Computed values

We ran DFT (r2SCAN) on Ba2PtGe3 (space group Fmmm) and found that its absorptive part of the interband relative permittivity at 3 eV is 9.5 and its absorptive part of the interband relative permittivity at 5 eV is 6.8.

We ran r2SCAN+rVV10 on C7H6N4O4 (space group P-1) and found that its formation enthalpy is -0.1 eV atom⁻¹.

When LaRhIr (space group Imma) is calculated with DFT (r2SCAN), the formation enthalpy is -0.8 eV atom⁻¹.

When InSiS3 (space group P-31m) is calculated with r2SCAN+rVV10, the me* (∥ ab) is 0.23 m0 and the me* along c is 0.25 m0.

We ran r2SCAN+U shifted to the HSE06 gap on MnSbO4 (space group Cmmm) and found that its na(589 nm) is 2.09, its n (E ∥ b, λ = 589 nm) is 1.95 and its refractive index for 589 nm light polarised parallel to the c-axis is 2.24.

When Sc2BC2 (space group I4/mmm) is calculated with DFT (r2SCAN), the absorptive part of the interband relative permittivity at 3 eV is 7.1 and the absorptive part of the interband relative permittivity at 5 eV is 6.5.

We ran r2SCAN+rVV10 on C26H20O4 (space group P-1) and found that its hull distance is 245 meV atom⁻¹, its cohesive energy (E_coh) is 5.26 eV atom⁻¹ and its mass per unit volume is 1.41 g/cm^3.

When Fe3(BO3)2 (space group Pnnm) is calculated with r2SCAN+U, the formation enthalpy is -2.0 eV atom⁻¹.

We ran DFT (r2SCAN) on Zr3RhPt2Zn3 (space group P-62m) and found that its reflectance at a wavelength of 450 nm is 54 %, its reflectance at a wavelength of 550 nm is 52 %, its reflectance at a wavelength of 633 nm is 51 % and its reflectance at a wavelength of 650 nm is 50 %.

When Y4CoAu3 (space group P4/mmm) is calculated with DFT (r2SCAN), the mean atomic volume is 22 Å3/atom.

When MgAl2Se4 (space group P-42m) is calculated with r2SCAN+rVV10, the m* of holes parallel to the (001) plane is 0.85 m0 and the hole effective mass along the c axis is 25 m0.

We ran DFT (r2SCAN) on Sc14ZrIn (space group Amm2) and found that its mean atomic volume is 24 Å3/atom.